## aqueous InCl<sub>2</sub>(H<sub>2</sub>O)-PH<sub>2</sub> + OH⁻ reaction (In–P cleavage, InP cluster model), 3 further explicit waters, etchant at 1 mol/L, hydrolysis
ωB97M-V/C-PCM//B3LYP-D4 results
remark: this method missed its lab check; the metal has fewer neighbors than in many solids, so may react far more easily than its film; the metal may hold too few waters; ωB97M-V's barriers on metals are below measured ones
Δ‡G at 25 °C (greatest increase from the reactants or any preceding local minimum): 97.3 kJ/mol
common logarithm of the transition-state theory (TST) rate per bond per second in 1 molar etchant at 25 °C: -4.2

## [CrCl<sub>3</sub>(OH)(H<sub>2</sub>O)<sub>2</sub>]- in aqueous media, octahedral, quartet
B3LYP-D4/C-PCM with no outer waters results
O–H distance for the bond involving the most positive hydrogen atom: 0.973 Å
zero-point energy: 173.0 kJ/mol
number of atoms coordinated to Cr: 6

## α-cristobalite SiO<sub>2</sub>(101) surface with a single-silanol density of 4.9 nm⁻², reaction Hf-O-H* + TiCl4 → Hf-O-TiCl3* + HCl (next cycle's ligand exchange; following O-H* + HfCl4 → O-HfCl3* + HCl and then O-HfCl3* + H2O → O-HfCl2(OH)* + HCl and then O-HfCl2(OH)* + H2O → O-HfCl(OH)2* + HCl and then O-HfCl(OH)2* + H2O → O-Hf(OH)3* + HCl; the grafted Hf is bonded to one O and one OH of the surface), 1.63 nm² cell
RPBE//r²SCAN+rVV10 results
remark: not checked against measurements
E<sub>rxn</sub> at the most stable site found (separated products vs. separated reactants): 0.23 eV

## YNi4Si [Cmmm], with the a axis shorter than b
PBEsol + Boltzmann transport results
remark: the same calculation in r2SCAN missed its lab check
phonon-limited electron mean free path at 295 K along the a axis, calculated as ρλ divided by the phonon-limited resistivity: 7.71 nm
electron mean free path in the b direction at 295 K, as the ρλ product over the electron-phonon resistivity: 7.98 nm
λ<sub>c</sub> at 295 K, electron mean free path from (ρλ)_c/ρ<sub>ph</sub>,c: 6.91 nm
a-axis electron mean free path at 295 K (current-weighted average): 8.58 nm
current-weighted electron mean free path along the b axis at 295 K: 9.07 nm
c-axis electron mean free path at 295 K (current-weighted average): 7.78 nm

## thermal ALD of Al3Ta on Al-terminated Al3Ta(110) from TaF5, then Al(CH3)3, doses: 10 Pa for 2 s then 100 Pa for 10 s, with 5 s purges
a mean-field microkinetic model on rev-vdW-DF2 (worse than guessing on published processes) results
remark: this model missed its lab check; saturation is unsure, as dense layers rebuild the surface; no growth of Al3Ta, with solid TaC favoured; that may be false, as this functional puts deposition too far uphill; not yet steady; a gap in growth may be false, as a full layer can jam in the model
net Al deposition per ALD cycle at 200 °C: 0.00 atoms/nm²
net Ta deposition per ALD cycle at 200 °C: 0.017 atoms/nm²

## decomposition of surface-bound BH<sub>3</sub> to surface-bound BH<sub>2</sub> and H on Mo(110) with 2.9 coadsorbed (CH<sub>3</sub>)<sub>3</sub>CN per nm², 1.75 nm² cell
harmonic transition-state theory on rev-vdW-DF2 results
remark: this method missed its lab check on clean surfaces' barriers; the barrier may be too high, as the path starts above the reactants' lowest state
log10(k<sub>1</sub>/s⁻¹), forward step, T = 200 °C: 9.8
log10(k<sub>1</sub>/s⁻¹), forward step, T = 300 °C: 10.5
log10(k<sub>1</sub>/s⁻¹), forward step, T = 400 °C: 11.0
lg(k<sub>rev</sub>/s⁻¹) at 300 °C, site-normalised, unit coverages: 7.0

## monoclinic Ga<sub>2</sub>O<sub>3</sub>, Si-on-O substitution (SiO), on the 4i site with 3 Ga neighbours at a mean 1.87 Å
r2SCAN results
silicon Bader net charge at a total defect charge of +4: 3.28 e
silicon Bader net charge at a total defect charge of +2: 1.93 e
silicon Bader net charge at a total defect charge of 0: 0.64 e

## N on O's site in amorphous In-Ga-Zn oxide (In:Ga:Zn = 1:2:1)
HISS results
remark: a learned potential made the glass; not checked against measurements, and a related check on crystals missed
standard deviation among sites of the thermodynamic charge transition level (+1/-1): 0.25 eV
σ[ε(+1/-1) − E<sub>V</sub>] over sites: 0.28 eV

## non-crystalline SiCN hydrogenated to 39 at.% H (cell formula Si<sub>36</sub>N<sub>22</sub>C<sub>28</sub>H<sub>54</sub>), reaction Si-CH3 + H2 → Si-H + CH4 of one molecule with one Si-CH3 bond, lowest found in a search over such bonds
r²SCAN+rVV10 results
remark: barely checked against measurements; the glass is a bond-switching model; probably about 0.2 eV too low, to judge by coupled cluster on molecules
transition-state energy relative to the gas-phase molecule and pristine glass: 2.56 eV

## YCBr [No. 12], r2SCAN structure, axes b < a < c
LAK + Boltzmann transport with a constant mean free path results
remark: not checked against measurements; without dispersion, so weakly bound layers or chains may lie too far apart
transverse Lorentz-force magnetoresistance Δρ/ρ (mean over three axes, B × MFP = 100 T nm): 0.75 %
transverse Lorentz-force magnetoresistance Δρ/ρ (mean over three axes, B × MFP = 1000 T nm): 39 %
longitudinal orbital MR ratio [ρ(B) − ρ(0)]/ρ(0) at Bℓ = 100 T nm, three-axis mean: 0.48 %
longitudinal orbital MR ratio [ρ(B) − ρ(0)]/ρ(0) at Bℓ = 1000 T nm, three-axis mean: 19 %

## amorphous HfO2 with 6.7 OH per nm², reaction HfCp2Cl2 → HfC10H10Cl* + Cl* (HfCp2Cl2 = dichlorobis(cyclopentadienyl)hafnium), 1.19 nm² cell
r²SCAN+rVV10 results
remark: not checked against measurements; one patch of a glass that a learned potential made
reaction energy from the separated reactants to the adsorbed products: -1.44 eV

## gaseous GeH2(NMe3), name: dihydrido(trimethylamine)germanium
ωB97M-V without VV10//ωB97X-D3(BJ) results
magnitude of the dipole moment: 4.64 D

## single Ag atom on suspended pristine graphene, 2% biaxial tension applied
r²SCAN+rVV10 results
remark: not checked against measurements
through-sheet diffusion barrier from where the atom lands: 10.95 eV

## bare Ru(0001), Hf(NO3)4 adsorbed on a full inhibitor layer of (dimethylamino)trimethylsilane (bound by SiMe3(NMe2) → SiC5H14N* + ½ H2; 1.9 per nm²), less one molecule per cell,, 1.57 nm² cell
rev-vdW-DF2//r²SCAN+rVV10 results
remark: not checked against measurements
molecular adsorption energy (negative if bound): -2.11 eV

## pristine (100) surface of TiN, reaction MoO2Cl2 → MoO2Cl* + Cl* at a full inhibitor layer of hexamethyldisilazane (bound by SiMe3(NHSiMe3) → Si2C6H18N* + ½ H2; 1.7 per nm²), less one molecule per cell,, 1.78 nm² cell, gas at 10 Pa
transition-state theory on optB88-vdW//r²SCAN+rVV10 results
remark: not checked against measurements; its electronic state is in doubt; the product can fall back, so it assumes a further step that takes 1 s; with estimated vibrations
log10 of the site-normalized net reaction rate in s⁻¹ at 250 °C, with competing channels neglected: -3.5
log10 of the site-normalized net reaction rate in s⁻¹ at 400 °C, with competing channels neglected: -2.5
log10 of the site-normalized net reaction rate in s⁻¹ at 550 °C, with competing channels neglected: -1.9

## β-Si<sub>3</sub>N<sub>4</sub>, P interstitial (P<sub>i</sub>), with the pure elements as reservoirs
r²SCAN with HSE06 band edges results
remark: a lower state may be missing; not checked against measurements
defect formation energy at mid-gap: 5.98 eV
most stable charge state with the Fermi level at midgap: 0.00 e

## bare Cu(110) surface, reaction Hf(NMe2)4 → Hf(NMe2)3* + NMe2* (Hf(NMe2)4 = tetrakis(dimethylamido)hafnium) at a full inhibitor layer of butanethiol (bound by BuSH → C4H9S* + ½ H2; 5.6 per nm²), less one molecule per cell,, 1.08 nm² cell, gas at 10 Pa
transition-state theory on r²SCAN+rVV10 results
remark: not checked against measurements; a surface atom is drawn up, over an unknown barrier; from a constrained structure, not a true saddle; the inhibitors move aside, over an unknown barrier; with estimated vibrations
log10 of the attempt frequency for reaction from the adsorbed state in s⁻¹ at 250 °C: 9.9
log10 of the forward rate constant from the adsorbed state (s⁻¹) at 250 °C: -24.8

## Rh(acac)3 adsorbed on Rh(111) precovered with 3.8 NH per nm², 1.57 nm² cell, acac: acetylacetonate
optB88-vdW//rev-vdW-DF2 results
remark: the same calculation in rev-vdW-DF2 missed its lab check on clean surfaces
E<sub>ad</sub> (negative = bound): -1.55 eV
coverage-induced change in adsorption energy from the clean surface (positive if weaker): 0.97 eV

## Cu replacing Co at the Σ5 (310) symmetric tilt boundary about [001] in fluorite-structured CoSi<sub>2</sub>, substituting on the most open Co site, one solute atom per 0.89 nm²
r2SCAN results
remark: not checked against measurements
bulk-to-segregation-site energy difference for the solute, substitutional in bulk CoSi<sub>2</sub> as reference (negative = exothermic segregation): -0.32 eV

## lone chromium (Cr) atom on free-standing monolayer h-BN with a six-atom vacancy (one ring) singly H-terminated at each of 6 rim atoms
r²SCAN+rVV10 results
remark: not checked against measurements
through-sheet diffusion barrier from where the atom lands: 1.05 eV

## the reaction Ti(CH3NCH2)(N(CH3)2)Cl2* → Ti(N(CH3)2)Cl2* + CH3NCH2* on Al-terminated Al3Ti(110)
harmonic transition-state theory on r²SCAN+rVV10//rev-vdW-DF2 results
remark: the same calculation in rev-vdW-DF2 missed its lab check on barriers
log10(k<sub>1</sub>/s⁻¹), forward step, T = 200 °C: 8.6
log10(k<sub>1</sub>/s⁻¹), forward step, T = 300 °C: 9.5
log10(k<sub>1</sub>/s⁻¹), forward step, T = 400 °C: 10.1
lg(k<sub>rev</sub>/s⁻¹) at 300 °C, site-normalised, unit coverages: 10.5

## gas-phase electron-impact dissociative ionization Si<sub>2</sub>H<sub>5</sub>(NiPr<sub>2</sub>) + e⁻ → SiH<sub>3</sub>⁺ + SiH<sub>2</sub>(NiPr<sub>2</sub>) + 2e⁻, parent molecule: (diisopropylamino)disilane
PBE0-D3(BJ)//ωB97X-D3(BJ) results
remark: not checked against measurements
minimum energy thermochemically required for the reaction at 0 K: 11.25 eV

## the gas-phase dissociative electron attachment e⁻ + RuO2H2 → Ru(O)H2 + O⁻
ωB97M-V//ωB97X-D3(BJ) results
remark: not checked against measurements; unsure, as CCSD(T) disagrees
minimum energy thermochemically required for the reaction at 0 K: 3.61 eV

## gas-phase DI channel e⁻ + HfOCl<sub>2</sub> → 2e⁻ + HfOCl⁺ + Cl
PBE0-D3(BJ)//ωB97X-D3(BJ) results
remark: not checked against measurements
minimum energy thermochemically required for the reaction at 0 K: 12.58 eV